Simulation summary

CH3O_ads → CH3_ads + O_ads on aluminum-terminated Ni2Al3(10-11) by r2SCAN+rVV10//rev-vdW-DF2 (remark: the same calculation in rev-vdW-DF2 missed its lab check) => forward activation barrier from the adsorbed reactant 1.66 eV
dissociation of adsorbed H2O into adsorbed OH and H on Rh(111) with 1.9 preadsorbed Cp ligands per nm², simulation cell of 1.57 nm² in the surface plane by r2SCAN+rVV10//rev-vdW-DF2 (remark: the same calculation in rev-vdW-DF2 missed its lab check on clean surfaces' barriers; the slab's lower magnetic state isn't used) => forward activation barrier from the adsorbed reactant 0.72 eV, activation barrier for the back reaction starting from separately adsorbed products 0.99 eV, Ea,app (from the gas-phase reactant) 0.25 eV
dissociation of adsorbed Si2H6 into adsorbed SiH3SiH2 and H on O-precovered Ru(10-15) (8.9 O atoms per nm²), simulation cell of 1.35 nm² in the surface plane by RPBE//rev-vdW-DF2 (remark: it may split as it lands; the search may have missed a lower arrangement of the layer; the barrier may be too low, as DFT didn't follow the whole path; the top lies below the separated reactants or products) => forward activation barrier from the adsorbed reactant -0.12 eV
cleavage of SiHCl3* into SiHCl2* + Cl* on a tetragonal WSi2(112) slab terminated by Si and pre-covered by 4.8 CH3 per nm², simulation cell of 1.24 nm² in the surface plane by rev-vdW-DF2 (remark: this method missed its lab check on clean surfaces' barriers; the barrier may be too high, as the path starts above the reactants' lowest state; the layer rearranges into a higher form than its reference, and a lower one may exist) => forward activation barrier from the adsorbed reactant 1.66 eV, Ea,app (from the gas-phase reactant) 1.39 eV, ΔΔE_TS (covered − clean, each vs. gas phase) 1.27 eV
CH2NH* fragmentation step giving CH2* + NH* on a Ti5Si3(0001) slab with an Si/Ti mixed termination by rev-vdW-DF2 (remark: this method missed its lab check; the program warned about an electronic state) => forward activation barrier from the adsorbed reactant 0.77 eV, Ea,app (from the gas-phase reactant) -2.05 eV
elementary step CH3CH2OH* → CH3CH2O* + H* on CH2CHCH2-covered Ir(111) with 2.9 preadsorbed CH2CHCH2 per nm², simulation cell of 1.03 nm² in the surface plane by optB88-vdW//rev-vdW-DF2 (remark: the same calculation in rev-vdW-DF2 missed its lab check on clean surfaces' barriers) => forward activation barrier from the adsorbed reactant 0.72 eV
AlCl3* → AlCl2* + Cl* on I-precovered, Al-terminated Al3Ta(110) (5.7 I/nm²), simulation cell of 1.4 nm² in the surface plane by r2SCAN+rVV10//rev-vdW-DF2 (remark: the same calculation in rev-vdW-DF2 missed its lab check on clean surfaces' barriers) => forward activation barrier from the adsorbed reactant 0.59 eV
dissociation of adsorbed CH3CH2I into adsorbed C2H5 and I on F-precovered Mo(110) (10.7 F atoms per nm²), simulation cell of 1.12 nm² in the surface plane by r2SCAN+rVV10//rev-vdW-DF2 (remark: the same calculation in rev-vdW-DF2 missed its lab check on clean surfaces' barriers; the layer has a lower arrangement that the search missed; the layer rearranges into a higher form than its reference, and a lower one may exist; further bonds break past the saddle) => forward activation barrier from the adsorbed reactant 0.21 eV, ΔΔE_TS (covered − clean, each vs. gas phase) 0.39 eV
Al–Cp bond cleavage in CpAl(CH3CH(CH2)CH3)2* yielding Al(CH3CH(CH2)CH3)2* and surface-bound Cp on the Al/Ru termination of RuAl(110) by RPBE//rev-vdW-DF2 (remark: an adsorbate's ring lies on the surface, and has nearly left its metal) => forward activation barrier from the adsorbed reactant 0.09 eV
reaction SiH3N(CH3)2* → N(CH3)2* + SiH3* on Ni/Si-terminated NiSi(111) precovered with 1.9 dmap per nm², 1.54 nm² cell, dmap: 1-dimethylamino-2-propoxide by RPBE//rev-vdW-DF2 (remark: an adsorbed state may be short-lived; the layer has a lower arrangement that the search missed) => forward activation barrier from the adsorbed reactant 0.60 eV
cyclo[C(CH3)(NCH3)N(CH3)Si]* → SiN(C(CH3)(NCH3))(CH3)* on Ni(111) by RPBE//rev-vdW-DF2 (remark: a bond is so stretched that an adsorbate may be little more than its pieces; the saddle has no imaginary mode on a rigid slab) => forward activation barrier from the adsorbed reactant 0.22 eV
H transfer from adsorbed SiH3Cl to the surface, leaving adsorbed SiH2Cl, on Si-terminated C54-TiSi2(111) already bearing 1.7 C6H6 per square nanometer, simulation cell of 1.82 nm² in the surface plane by optB88-vdW//rev-vdW-DF2 (remark: the same calculation in rev-vdW-DF2 missed its lab check on clean surfaces' barriers; a pose with a barely broken bond is lower; an adsorbed state may be short-lived) => forward activation barrier from the adsorbed reactant 0.02 eV
Si2H6(ads) → SiH3SiH2(ads) + H(ads) on Si-terminated IrSi(011), axes b < a < c, at an F precoverage of 5.1 nm⁻², simulation cell of 1.57 nm² in the surface plane by rev-vdW-DF2 (remark: this method missed its lab check on clean surfaces' barriers; an adsorbed state may be short-lived; it may split as it lands) => forward activation barrier from the adsorbed reactant 0.09 eV
reaction Pt(CH3)3(Cp)* → Pt(CH3)3* + (Cp)* on Si-terminated PtSi(011) (axes b < a < c) precovered with 17.7 Pt per nm², simulation cell of 1.58 nm² in the surface plane by r2SCAN+rVV10//rev-vdW-DF2 (remark: the same calculation in rev-vdW-DF2 missed its lab check on clean surfaces' barriers; an adsorbed state may be short-lived; the barrier may be far too high, as the path may not begin at the reactant's lowest pose; the surface itself rearranges) => forward activation barrier from the adsorbed reactant 0.41 eV
N2* → 2 N* on Si-terminated NbSi2(10-12) with 15.6 Si atoms per nm² preadsorbed, simulation cell of 1.53 nm² in the surface plane by optB88-vdW//rev-vdW-DF2 (remark: the same calculation in rev-vdW-DF2 missed its lab check on clean surfaces' barriers; the surface itself rearranges; the layer rearranges into a lower form than its reference; an adsorbed state may be short-lived; the layer has a lower arrangement that the search missed; the barrier may be far too high, as the path may not begin at the reactant's lowest pose; the layer is metastable) => forward activation barrier from the adsorbed reactant 1.71 eV
cyclo[C(CH2)CCHCHCH]* → cyclo[C(CH)CCHCHCH]* + H* on the Si-terminated ZrSi2(021) surface (axes c < a < b) by r2SCAN+rVV10//rev-vdW-DF2 (remark: the same calculation in rev-vdW-DF2 missed its lab check; the barrier may be far too high, as the path may not begin at the reactant's lowest pose) => forward activation barrier from the adsorbed reactant 1.12 eV
loss of CH3 from adsorbed Al(CH3)3, giving Al(CH3)2* and CH3*, on Al-terminated Al3Ti(110) already carrying 3.6 CH3CH(CH3)O per nm², simulation cell of 1.4 nm² in the surface plane by r2SCAN+rVV10//rev-vdW-DF2 (remark: the same calculation in rev-vdW-DF2 missed its lab check on clean surfaces' barriers; an adsorbed state may be short-lived; the saddle has no imaginary mode on a rigid slab; the layer rearranges into a higher form than its reference, and a lower one may exist) => forward activation barrier from the adsorbed reactant 0.51 eV
the reaction MoOBr* → MoBr* + O* on Mo/N-terminated β-Mo2N(001) by rev-vdW-DF2 (remark: this method missed its lab check) => forward activation barrier from the adsorbed reactant 1.78 eV
Cl loss from MoOCl4* to form MoOCl3* and Cl* on the Si-terminated (112) facet of tetragonal-phase MoSi2 already carrying 16.9 Si adatoms per nm², simulation cell of 1.24 nm² in the surface plane by RPBE//rev-vdW-DF2 (remark: the surface itself rearranges; the layer rearranges into a lower form than its reference; the layer has a lower arrangement that the search missed; the barrier may be too high, as the path starts above the reactants' lowest state; the saddle has no imaginary mode on a rigid slab; counts from the reactant's rearranged layer; the saddle is mainly another motion than the bond's breaking; the top lies below the separated reactants or products) => forward activation barrier from the adsorbed reactant -0.03 eV
reaction Al(CH3)* → Al* + CH3* on Al-terminated D023-ZrAl3(110) by r2SCAN+rVV10//rev-vdW-DF2 (remark: the same calculation in rev-vdW-DF2 missed its lab check) => forward activation barrier from the adsorbed reactant 0.90 eV
the reaction CH3NC(CH3)NCH2* → CH3NC(CH2)NCH2* + H* on Al/Cu-terminated η2-CuAl(001) (axes b < c < a) by optB88-vdW//rev-vdW-DF2 (remark: the same calculation in rev-vdW-DF2 missed its lab check) => forward activation barrier from the adsorbed reactant 1.51 eV, Ea,app (from the gas-phase reactant) -2.27 eV
the reaction CH3CHCHNCH3* → CH3CCHNCH3* + H* on Al/Cu-terminated θ-CuAl2(101) by RPBE//rev-vdW-DF2 => forward activation barrier from the adsorbed reactant 1.13 eV
loss of SiH3 from adsorbed Si3H8, giving SiH3SiH2* and SiH3*, on Si-terminated CoSi2(111) already carrying 1.8 PF3 per nm², simulation cell of 1.12 nm² in the surface plane by r2SCAN+rVV10//rev-vdW-DF2 (remark: the same calculation in rev-vdW-DF2 missed its lab check on clean surfaces' barriers) => forward activation barrier from the adsorbed reactant 0.81 eV, Ea,app (from the gas-phase reactant) 0.23 eV, ΔΔE_TS (covered − clean, each vs. gas phase) 0.00 eV
the reaction Ni(CH2CHCH2)(Cp)* → Ni(cyclo[CCHCHCHCH])(CH2CHCH2)* + H* on Si-terminated NiSi2(111) precovered with 15.6 Ni per nm², 1.15 nm² cell by rev-vdW-DF2 (remark: this method missed its lab check on clean surfaces' barriers) => forward activation barrier from the adsorbed reactant 1.03 eV, Ea,app (from the gas-phase reactant) -1.44 eV
the reaction Hf(HI)(NH)I3* → Hf(NH)I3* + HI* on Hf/N-terminated HfN(100) by rev-vdW-DF2 (remark: this method missed its lab check; freeing the products takes more than this barrier; a reactant or product has no intact minimum) => forward activation barrier from the adsorbed reactant 0.19 eV
reaction Rh(PF3)* → Rh* + PF3* on Si-terminated MnP-type RhSi(011) (axes b < a < c) precovered with 15.2 Si per nm², simulation cell of 1.58 nm² in the surface plane by r2SCAN+rVV10//rev-vdW-DF2 (remark: the same calculation in rev-vdW-DF2 missed its lab check on clean surfaces' barriers; the surface itself rearranges; only an estimate, as no saddle converged) => forward activation barrier from the adsorbed reactant 1.75 eV, activation barrier for the back reaction starting from separately adsorbed products 0.05 eV
the reaction SiH2I2* → SiH2I* + I* on Si-terminated Mo5Si3(110) by r2SCAN+rVV10//rev-vdW-DF2 (remark: the same calculation in rev-vdW-DF2 missed its lab check; the barrier may be too low, as DFT didn't follow the whole path; it probably has a faster way to split) => forward activation barrier from the adsorbed reactant 0.45 eV, Ea,app (from the gas-phase reactant) -1.65 eV
reaction TiI4* → TiI3* + I* on Al-terminated γ-TiAl(110) precovered with 8.8 CH3 per nm², simulation cell of 1.37 nm² in the surface plane by rev-vdW-DF2 (remark: this method missed its lab check on clean surfaces' barriers; the surface itself rearranges; the layer rearranges into a lower form than its reference; the layer has a lower arrangement that the search missed; counts from the reactant's rearranged layer; the search may have missed a lower arrangement of the layer; may include a further rebuilding of the surface; the layer is metastable; DFT didn't follow the whole path) => forward activation barrier from the adsorbed reactant 0.48 eV
surface Ni(PF3)4 splitting into Ni(PF3)3 and PF3, all adsorbed, on Al/Ni-terminated NiAl(110) precovered with 1.8 PF3 per nm², simulation cell of 1.64 nm² in the surface plane by rev-vdW-DF2 (remark: this method missed its lab check on clean surfaces' barriers) => forward activation barrier from the adsorbed reactant 1.27 eV, Ea,app (from the gas-phase reactant) 0.70 eV, ΔΔE_TS (covered − clean, each vs. gas phase) -0.15 eV
the reaction Si2H6* → SiH3SiH2* + H* on Co/Si-terminated CoSi(100) precovered with 3.4 CH2CHCH2 per nm², 1.17 nm² cell by RPBE//rev-vdW-DF2 (remark: the layer rearranges into a higher form than its reference, and a lower one may exist; an adsorbed state may be short-lived; it may split as it lands) => forward activation barrier from the adsorbed reactant 0.11 eV
the reaction Cu(hfac)(vtms)* → Cu(CF3C(O)CC(CF3)O)(vtms)* + H* on Cu(111), hfac: hexafluoroacetylacetonate, vtms: vinyltrimethylsilane, SiC5H12 by rev-vdW-DF2 (remark: this method missed its lab check) => forward activation barrier from the adsorbed reactant 2.20 eV, Ea,app (from the gas-phase reactant) 0.99 eV
reaction Sc(N(CH3)2)3* → Sc(CH3NCH2)(N(CH3)2)2* + H* on Al/Sc-terminated Al3Sc(111) precovered with 6.9 CH3 per nm², simulation cell of 2.03 nm² in the surface plane by r2SCAN+rVV10//rev-vdW-DF2 (remark: the same calculation in rev-vdW-DF2 missed its lab check on clean surfaces' barriers) => forward activation barrier from the adsorbed reactant 1.39 eV, Ea,app (from the gas-phase reactant) 0.09 eV